Calculated properties

Within r²SCAN, Ba2Zn2Ge in C2/m is found to have a bulk modulus under hydrostatic loading of 29.2 GPa. Within r2SCAN+rVV10, Sr₂AuP in Fm3̄m is found to have an atomic volume of 26.0 A^3/atom.